| Formula | Symmetry | System | Method | Remark | Largest local magnetic moment (spin contribution) [μB] |
|---|---|---|---|---|---|
| MoReTe4 | P-6m2 | pressurized to 2 GPa | rev-vdW-DF2 | doubtful | 0.272 |